Computed values

Task: estimate the Boltzmann equation in r2SCAN result for Zr3RhO [Cmcm, #63].
Answer: relative coherence contribution to the lattice thermal conductivity at room temperature (BTE, r2SCAN) 4.51 % and ⟨Γ/ω⟩ (phonon BTE, r2SCAN, 300 K) 2.07 %

Q: What does Boltzmann equation in r2SCAN give for NaPdF3 [P-1, #2]?
A: The relative coherence contribution to the lattice thermal conductivity at room temperature (BTE, r2SCAN) is 29.02 % and the ⟨Γ/ω⟩ (phonon BTE, r2SCAN, 300 K) is 6.33 %.

Q: What does Boltzmann equation in r2SCAN give for TiSi2O6 [C2/c, #15]?
A: The relative coherence contribution to the lattice thermal conductivity at room temperature (BTE, r2SCAN) is 4.52 %, the ⟨Γ/ω⟩ (phonon BTE, r2SCAN, 300 K) is 1.21 % and the κl,avg at room temperature (r²SCAN) is 10.15 W m-1 K-1.

Q: What does Boltzmann equation in r2SCAN give for Cd5OS4 [I-4m2, #119]?
A: The relative coherence contribution to the lattice thermal conductivity at room temperature (BTE, r2SCAN) is 1.98 %, the max/min LTC anisotropy at room temperature (DFT-r2SCAN + BTE) is 1.58, the smallest principal value of the lattice thermal conductivity tensor at room temperature from the Boltzmann transport equation with r²SCAN is 4.38 W m-1 K-1, the ⟨Γ/ω⟩ (phonon BTE, r2SCAN, 300 K) is 1.26 % and the Tr(κL)/3 at room temperature from DFT (r2SCAN) and the Boltzmann transport equation is 6.09 W m-1 K-1.

Task: estimate the Boltzmann equation in r2SCAN result for MgTe2O5 [Pbcn].
Answer: relative coherence contribution to the lattice thermal conductivity at room temperature (BTE, r2SCAN) 16.28 %, max/min LTC anisotropy at room temperature (DFT-r2SCAN + BTE) 1.24, smallest principal value of the lattice thermal conductivity tensor at room temperature from the Boltzmann transport equation with r²SCAN 2.38 W m-1 K-1, ⟨Γ/ω⟩ (phonon BTE, r2SCAN, 300 K) 2.75 % and κl,avg at room temperature (r²SCAN) 2.62 W m-1 K-1

Task: estimate the Boltzmann equation in r2SCAN+rVV10 result for Bi3TeSe2 [P-3m1, #164].
Answer: relative coherence contribution to the lattice thermal conductivity at room temperature (BTE, r2SCAN) 9.48 % and r2SCAN+vdW average phonon linewidth-to-frequency ratio at room temperature 3.3 %

Task: estimate the Boltzmann equation in r2SCAN+rVV10 result for CdInSbTe [R3m, #160].
Answer: relative coherence contribution to the lattice thermal conductivity at room temperature (BTE, r2SCAN) 1.05 %, max/min LTC anisotropy at room temperature (DFT-r2SCAN + BTE) 1.06, smallest principal value of the lattice thermal conductivity tensor at room temperature from the Boltzmann transport equation with r²SCAN 5.23 W m-1 K-1, ⟨Γ/ω⟩ (phonon BTE, r2SCAN, 300 K) 1.88 %, Tr(κL)/3 at room temperature from DFT (r2SCAN) and the Boltzmann transport equation 5.44 W m-1 K-1 and orientationally averaged lattice contribution to the thermal conductivity for a crystallite size of 20 nm at room temperature (vdW-corrected r2SCAN) 1.51 W m-1 K-1

Q: What does Boltzmann equation in r2SCAN give for MgTeO4 [Pbcn, #60]?
A: The relative coherence contribution to the lattice thermal conductivity at room temperature (BTE, r2SCAN) is 5.15 %, the max/min LTC anisotropy at room temperature (DFT-r2SCAN + BTE) is 1.61, the lattice thermal conductivity along the least conductive direction at room temperature (r2SCAN) is 6.41 W m-1 K-1, the ⟨Γ/ω⟩ (phonon BTE, r2SCAN, 300 K) is 1.26 % and the Tr(κL)/3 at room temperature from DFT (r2SCAN) and the Boltzmann transport equation is 7.96 W m-1 K-1.

Q: What does Boltzmann equation in r2SCAN+rVV10 give for ZrMoN2 [Pnma, #62]?
A: The relative coherence contribution to the lattice thermal conductivity at room temperature (BTE, r2SCAN) is 1.50 % and the ⟨Γ/ω⟩ (phonon BTE, r2SCAN, 300 K) is 0.73 %.

Q: What does Boltzmann equation in r2SCAN give for PrCrB4 [Pbam, #55]?
A: The relative coherence contribution to the lattice thermal conductivity at room temperature (BTE, r2SCAN) is 0.63 % and the ⟨Γ/ω⟩ (phonon BTE, r2SCAN, 300 K) is 0.42 %.

Q: What does Boltzmann equation in r2SCAN give for MgZnO2 [P3m1, #156]?
A: The relative coherence contribution to the lattice thermal conductivity at room temperature (BTE, r2SCAN) is 0.00 %, the ratio of the largest to the smallest principal lattice thermal conductivity at room temperature calculated with r2SCAN is 1.42, the lattice thermal conductivity along the least conductive direction at room temperature (r2SCAN) is 36.13 W m-1 K-1, the mean phonon Γ/ω (r2SCAN, 300 K) is 0.9 % and the Tr(κL)/3 at room temperature from DFT (r2SCAN) and the Boltzmann transport equation is 46.33 W m-1 K-1.

Task: estimate the Boltzmann equation in r2SCAN+rVV10 result for Ba2SmInSe5 [Cmc2_1, #36].
Answer: relative coherence contribution to the lattice thermal conductivity at room temperature (BTE, r2SCAN) 7.22 %, max/min LTC anisotropy at room temperature (DFT-r2SCAN + BTE) 3.34, smallest principal value of the lattice thermal conductivity tensor at room temperature from the Boltzmann transport equation with r²SCAN 0.89 W m-1 K-1, ⟨Γ/ω⟩ (phonon BTE, r2SCAN, 300 K) 1.43 %, Tr(κL)/3 at room temperature from DFT (r2SCAN) and the Boltzmann transport equation 1.69 W m-1 K-1 and orientationally averaged lattice contribution to the thermal conductivity for a crystallite size of 20 nm at room temperature (vdW-corrected r2SCAN) 0.880 W m-1 K-1